Calculated properties

vanadium oxide V2O5 in #2, P = 12 GPa; HISS; frequency of the highest optical mode at Γ in the computed cell 1100 1/cm
aluminum selenide AlSe in #225; MACE-MPA-0 (machine-learned potential); frequency of the highest optical mode at Γ in the computed cell 179.9 1/cm
Rb2Po in #139; PBEsol; frequency of the highest optical mode at Γ in the computed cell 85.28 1/cm
Cs2AgInCl6 double perovskite in #225; r2SCAN; frequency of the highest optical mode at Γ in the computed cell 282.5 1/cm
Ga2SeS in #1; PET-OMat-S+D3(BJ) (machine-learned potential); frequency of the highest optical mode at Γ in the computed cell 331.4 1/cm; enthalpy of mixing ΔH_mix from the R-3m end members GaS and GaSe 4.229 meV atom⁻¹
Ge4Te7Se in P3m1; MACE-MPA-0 (machine-learned potential); frequency of the highest optical mode at Γ in the computed cell 164.4 1/cm
MoWOF8 in #8; rVV10 (remark: doubtful: the cells may be in different spin or electronic states, so their differences needn't come from the stated change); frequency of the highest optical mode at Γ in the computed cell 785.0 1/cm; enthalpy of mixing ΔH_mix from the C2/m end members W2OF8 and Mo2OF8 -34.03 meV atom⁻¹
NaTlSe2S in #8; r2SCAN; frequency of the highest optical mode at Γ in the computed cell 341.5 1/cm; enthalpy of mixing ΔH_mix from the Cm end members NaTlS3 and NaTlSe3 26.35 meV atom⁻¹
potassium rubidium strontium arsenide KRb3Sr4As4 in #107; HSE06; frequency of the highest optical mode at Γ in the computed cell 166.9 1/cm
TaNbAs2P2 in #2; r2SCAN; frequency of the highest optical mode at Γ in the computed cell 373.4 1/cm; enthalpy of mixing ΔH_mix from the C2/m end members NbAsP and TaAsP -0.515 meV atom⁻¹
Li2CdSnTe2Se2 in #42; HISS; frequency of the highest optical mode at Γ in the computed cell 348.3 1/cm; enthalpy of mixing ΔH_mix from the I-42m end members Li2CdSnTe4 and Li2CdSnSe4 12.97 meV atom⁻¹
gold chromium sulfide AuCrS2 in #166, (10-10)-plane biaxial strain: +1%; r2SCAN; frequency of the highest optical mode at Γ in the computed cell 416.1 1/cm; maximum atom-resolved spin moment 2.880 μB; strain energy 2.744 meV atom⁻¹; average of the two in-plane principal stresses (tension taken as positive) 2.262 GPa
lead nickel nitride Pb2NiN2 in #139, with the lattice vectors of Ca2NiN2; SevenNet-l3i5 (machine-learned potential); frequency of the highest optical mode at Γ in the computed cell 569.4 1/cm
Ba2SrIn2As3P in #8; HSE06; frequency of the highest optical mode at Γ in the computed cell 250.4 1/cm; enthalpy of mixing ΔH_mix from the C2/m end members Ba2SrIn2As4 and Ba2SrIn2P4 5.991 meV atom⁻¹
MgNiO2 in Pmmm, -4.5% uniaxial strain along [001], other dimensions held; HSE06; frequency of the highest optical mode at Γ in the computed cell 647.6 1/cm; maximum atom-resolved spin moment 1.670 μB; strain energy 24.89 meV atom⁻¹; σ_uniaxial (tensile > 0) -21.28 GPa
La5ScO9 in Cm; r2SCAN; frequency of the highest optical mode at Γ in the computed cell 609.8 1/cm
VOBr in #59; r2SCAN+D3(BJ); frequency of the highest optical mode at Γ in the computed cell 642.7 1/cm
Ba4As9P3 in #1; r2SCAN; frequency of the highest optical mode at Γ in the computed cell 435.4 1/cm; enthalpy of mixing ΔH_mix from the P21/c end members BaP3 and BaAs3 2.001 meV atom⁻¹
ZrSeHCl in #160; HSE06+D3(BJ); frequency of the highest optical mode at Γ in the computed cell 1394 1/cm
indium bismuth tantalum oxide InBi3Ta4O16 in #1; r2SCAN; frequency of the highest optical mode at Γ in the computed cell 898.0 1/cm
AlGa2P2Sb in #44; HSE06; frequency of the highest optical mode at Γ in the computed cell 412.6 1/cm
KRbNaInF6 in #216; HSE06; frequency of the highest optical mode at Γ in the computed cell 516.9 1/cm
lanthanum tin lead oxide La2SnPbO2 in #99; r2SCAN; frequency of the highest optical mode at Γ in the computed cell 506.3 1/cm; enthalpy of mixing ΔH_mix from the P4/nmm end members LaSnO and LaPbO 3.068 meV atom⁻¹
Ti2HgI3Br in #8; PBEsol; frequency of the highest optical mode at Γ in the computed cell 292.7 1/cm; enthalpy of mixing ΔH_mix from the C2/m end members Ti2HgBr4 and Ti2HgI4 12.77 meV atom⁻¹